1. orthorhombic Tl<sub>2</sub>SrNpF<sub>8</sub> (Pmmm): r2SCAN+U E<sub>VBM</sub> − E<sub>VBM</sub>(opposite spin) 0.44 eV, opposite-spin CBM relative to the overall CBM 0.90 eV
2. triclinic C<sub>18</sub>H<sub>20</sub>CuN<sub>6</sub>O<sub>10</sub> (P-1): r2SCAN+rVV10 E<sub>VBM</sub> − E<sub>VBM</sub>(opposite spin) 0.39 eV, opposite-spin CBM relative to the overall CBM 0.16 eV
3. EuGa3(BO3)4 (C2): r2SCAN meta-GGA E<sub>VBM</sub> − E<sub>VBM</sub>(opposite spin) 0.13 eV, opposite-spin CBM relative to the overall CBM 3.95 eV
4. trigonal TlCeMo<sub>2</sub>O<sub>8</sub> (P-3m1): r2SCAN+U E<sub>VBM</sub> − E<sub>VBM</sub>(opposite spin) 2.87 eV, opposite-spin CBM relative to the overall CBM 0.04 eV
5. orthorhombic Sr<sub>5</sub>MnFe<sub>4</sub>O<sub>10</sub> (Fmmm): r2SCAN+U E<sub>VBM</sub> − E<sub>VBM</sub>(opposite spin) 0.07 eV, opposite-spin CBM relative to the overall CBM 0.04 eV
6. KCe(SO4)2·H2O (P21/c): r2SCAN+U E<sub>VBM</sub> − E<sub>VBM</sub>(opposite spin) 2.31 eV, opposite-spin CBM relative to the overall CBM 0.88 eV
7. K2SrPuF8 (I-4m2): r2SCAN+U E<sub>VBM</sub> − E<sub>VBM</sub>(opposite spin) 1.22 eV, opposite-spin CBM relative to the overall CBM 1.00 eV
8. monoclinic NaTl<sub>2</sub>NpS<sub>4</sub> (P2/m): r2SCAN+rVV10 E<sub>VBM</sub> − E<sub>VBM</sub>(opposite spin) 0.19 eV, opposite-spin CBM relative to the overall CBM 1.03 eV
9. trigonal Ba<sub>3</sub>Sc<sub>2</sub>PuO<sub>9</sub> (P-3m1): r2SCAN+U E<sub>VBM</sub> − E<sub>VBM</sub>(opposite spin) 0.53 eV, opposite-spin CBM relative to the overall CBM 0.70 eV
10. triclinic Bi<sub>17</sub>W<sub>3</sub>O<sub>34</sub> (P1): r2SCAN+U E<sub>VBM</sub> − E<sub>VBM</sub>(opposite spin) 1.07 eV, opposite-spin CBM relative to the overall CBM 0.01 eV
11. rhombohedral Fr<sub>2</sub>RbEuCl<sub>6</sub> (R-3m): r2SCAN+rVV10 E<sub>VBM</sub> − E<sub>VBM</sub>(opposite spin) 0.35 eV, opposite-spin CBM relative to the overall CBM 3.97 eV
12. monoclinic CuNi<sub>5</sub>Br<sub>12</sub> (C2/m): r2SCAN+U+rVV10 E<sub>VBM</sub> − E<sub>VBM</sub>(opposite spin) 0.10 eV, opposite-spin CBM relative to the overall CBM 1.77 eV